| Compound | Space group | System | Functional | Result |
|---|---|---|---|---|
| ordered CdSe0.2Te0.8 | R3m, rhombohedral | - | Stillinger-Weber (force field) | lowest q = 0 optical phonon frequency ν_opt (minus sign if imaginary) 31.02 cm⁻¹ |
| TaMo3Ni2 intermetallic | Fmm2, orthorhombic | - | r²SCAN | lowest q = 0 optical phonon frequency ν_opt (minus sign if imaginary) 105.3 cm⁻¹ |
| HgBe4S5 (mercury beryllium sulfide) | I-4m2, tetragonal | - | HSE | lowest q = 0 optical phonon frequency ν_opt (minus sign if imaginary) 36.97 cm⁻¹ |
| PtZnF6 (platinum zinc fluoride) | R-3, rhombohedral | at the lattice parameters of PtHgF6 | r²SCAN | lowest q = 0 optical phonon frequency ν_opt (minus sign if imaginary) 91.47 cm⁻¹; mean electronic dielectric constant ε∞ 2.881; long-wavelength refractive index n∞ averaged over polarisation directions 1.697 |
| TiCu2Sb (titanium copper antimonide) | P4/mmm, tetragonal | - | HISS | lowest q = 0 optical phonon frequency ν_opt (minus sign if imaginary) 103.6 cm⁻¹ |
| RbLi2F3 (rubidium lithium fluoride) | I4/mmm, tetragonal | - | HSE | lowest q = 0 optical phonon frequency ν_opt (minus sign if imaginary) 99.81 cm⁻¹ |
| InPd2Cu intermetallic | Fm-3m, cubic | - | HSE | lowest q = 0 optical phonon frequency ν_opt (minus sign if imaginary) 126.0 cm⁻¹ |
| Mg2PdH4 (magnesium palladium hydride) | I4/mmm, tetragonal | - | MACE-MPA-0 (machine-learned potential) | lowest q = 0 optical phonon frequency ν_opt (minus sign if imaginary) 135.5 cm⁻¹ |
| Ta4Mo intermetallic | R-3m, rhombohedral | +1.5% [11-20] uniaxial strain | GGA-PBEsol | lowest q = 0 optical phonon frequency ν_opt (minus sign if imaginary) 124.2 cm⁻¹ |
| MgBiSbF12 | P1, triclinic | - | r²SCAN+D3(BJ) | lowest q = 0 optical phonon frequency ν_opt (minus sign if imaginary) 73.56 cm⁻¹ |
| Cd2Sn2AsBiSb2 | C2 | - | r²SCAN | lowest q = 0 optical phonon frequency ν_opt (minus sign if imaginary) 29.31 cm⁻¹ |
| La2Sc3P4As | Imm2, orthorhombic | (010) biaxial strain, ε∥ = +2.4%, ε⊥ = 0 | CHGNet 0.3.0 (machine-learned potential) | lowest q = 0 optical phonon frequency ν_opt (minus sign if imaginary) 42.35 cm⁻¹ |
| ScCoFeGe2 (scandium cobalt iron germanide) | I-4m2, tetragonal | (001) biaxial strain, ε∥ = -2.25%, ε⊥ = 0 | r²SCAN | lowest q = 0 optical phonon frequency ν_opt (minus sign if imaginary) 153.0 cm⁻¹ |
| Ba2Cu | I4/mmm | - | rev-vdW-DF2 | lowest q = 0 optical phonon frequency ν_opt (minus sign if imaginary) 50.28 cm⁻¹ |
| GaAlBAs3 | C222_1, orthorhombic | - | PET-MAD-S 1.6 (machine-learned potential) | lowest q = 0 optical phonon frequency ν_opt (minus sign if imaginary) 98.81 cm⁻¹; direction-averaged lattice contribution to the thermal conductivity at 300 K 41.84 W/(m K); average κL at 300 K (isotopically pure) 42.74 W/(m K) |
| Al5AsSb4 | R3m | at 6 GPa | HSEsol | lowest q = 0 optical phonon frequency ν_opt (minus sign if imaginary) 36.52 cm⁻¹ |
| zinc silicon nitride | I-42d, tetragonal | - | r²SCAN | lowest q = 0 optical phonon frequency ν_opt (minus sign if imaginary) 185.1 cm⁻¹; direction-averaged lattice contribution to the thermal conductivity at 300 K 52.16 W/(m K); basal-plane (⊥ c) lattice thermal conductivity at T = 300 K 50.98 W/(m K); lattice thermal conductivity κL along c at 300 K 54.53 W/(m K); average κL at 300 K (isotopically pure) 54.82 W/(m K) |
| RuRh2Pt | I-4m2 | +1.5% uniaxial strain along [001], other dimensions held | PET-OMat-S (machine-learned potential) | lowest q = 0 optical phonon frequency ν_opt (minus sign if imaginary) 138.9 cm⁻¹ |
| K2PtF4Cl2 | I4/mmm | - | GGA-PBEsol | lowest q = 0 optical phonon frequency ν_opt (minus sign if imaginary) -77.52 cm⁻¹; mean electronic dielectric constant ε∞ 2.770; long-wavelength refractive index n∞ averaged over polarisation directions 1.665; birefringence (ne − no) 0.192 |
| RuAl5 | P-3m1 | - | GGA-PBEsol | lowest q = 0 optical phonon frequency ν_opt (minus sign if imaginary) 74.96 cm⁻¹; e-ph resistivity at 300 K (I ∥ ab) 5.885 μΩ cm; phonon contribution to the c-axis resistivity at 300 K 6.403 μΩ cm; λep 0.436; average distance an electron travels between collisions at 300 K 14.87 nm |
| Rb4AlGa3Si2Ge2 | Imm2 | +0.8% uniaxial strain along [001] | GGA-PBEsol | lowest q = 0 optical phonon frequency ν_opt (minus sign if imaginary) 44.83 cm⁻¹ |
| CaScCu2Si2 (calcium scandium copper silicide) | P-3m1, trigonal | - | GGA-PBEsol | lowest q = 0 optical phonon frequency ν_opt (minus sign if imaginary) 81.51 cm⁻¹ |
| ordered Hf0.5Ti0.5SiO4 | C222, orthorhombic | -0.75% [010] uniaxial strain | GGA-PBEsol | lowest q = 0 optical phonon frequency ν_opt (minus sign if imaginary) 121.0 cm⁻¹; direction-averaged lattice contribution to the thermal conductivity at 300 K 7.145 W/(m K); average κL at 300 K (isotopically pure) 7.160 W/(m K) |
| SnHfSi2O8 | C2/m, monoclinic | - | GGA-PBEsol | lowest q = 0 optical phonon frequency ν_opt (minus sign if imaginary) 90.41 cm⁻¹; mean electronic dielectric constant ε∞ 4.256; direction-averaged lattice contribution to the thermal conductivity at 300 K 13.24 W/(m K); average κL at 300 K (isotopically pure) 13.41 W/(m K); long-wavelength refractive index n∞ averaged over polarisation directions 2.063 |